Calculations on MgCdSi2As4 (I-4) with GLLB-SC yield a theoretical VBM–CBM gap of 2.09 eV. Calculations on Cd3STeSe (Pmm2) (2:2 superlattice) with PBEsol yield a theoretical VBM–CBM gap of 0.38 eV. With HSE06@PBE, we obtain for CsKAl2F8 (P-4m2) (1:1 superlattice) a theoretical VBM–CBM gap of 8.92 eV. Calculations on a 2D sheet of indium(II) sulfide (180°-twisted bilayer with S in the hollow position) with HSE06 yield a theoretical VBM–CBM gap of 2.16 eV. With optB86b-vdW, we obtain for a 2D sheet of indium(II) telluride (double layer, interlayer rotation 180°, Te at the In top site) a theoretical VBM–CBM gap of 0.93 eV. With r2SCAN+rVV10, we obtain for a 2D sheet of zirconium disulphide (bilayer, 0° twist, S atop Zr) a theoretical VBM–CBM gap of 1.22 eV. With MS2, we obtain for a 2D sheet of HfSTe a theoretical VBM–CBM gap of 0.00 eV. Calculations on MoWTe2Se2 (P3m1) (2 + 2 superlattice) with r2SCAN+rVV10 yield a theoretical VBM–CBM gap of 0.76 eV. With HSE06@PBE, we obtain for magnesium germanium diarsenide (I-42d) a theoretical VBM–CBM gap of 1.42 eV. With vdW-DF-C09, we obtain for NaLiNb2O6 (R3) (1:1 superlattice) a theoretical VBM–CBM gap of 3.00 eV. With HSE06@PBE, we obtain for HgZnSiS4 (I-4) a theoretical VBM–CBM gap of 2.70 eV. With optB88-vdW, we obtain for a 2D sheet of SnBiSbTe4 (double layer, interlayer rotation 180°, Te–Te eclipsed across the interface) a theoretical VBM–CBM gap of 0.62 eV. Calculations on zinc blende aluminium nitride with PBE yield a theoretical VBM–CBM gap of 3.31 eV. In the lab, it shows a band gap of 5.34 eV (zincblende). With r2SCANh, we obtain for InGaSb2 (P3m1) (1:1 superlattice) a theoretical VBM–CBM gap of 0.20 eV. Experiment gives Ga0.5In0.5Sb (alloy, F-43m) a band gap of 0.34 eV. With r²SCAN, we obtain for LaZn2 (P6/mmm) a theoretical VBM–CBM gap of 0.00 eV. With PBE, we obtain for Bi2O2Te (I4/mmm) a theoretical VBM–CBM gap of 0.00 eV.